Ca2CdSb2 (Cmc21) by r²SCAN → magnetization M 0.00 Bohr magnetons per atom
AgCrK4P2 (Pmma) by r2SCAN+rVV10 → magnetization M 0.00 Bohr magnetons per atom
Pt3Mg6Ca (P-6m2) by r²SCAN → magnetization M 0.00 Bohr magnetons per atom
SnMgNa2 (Cmcm) by GGA-PBE → magnetization M 0.00 Bohr magnetons per atom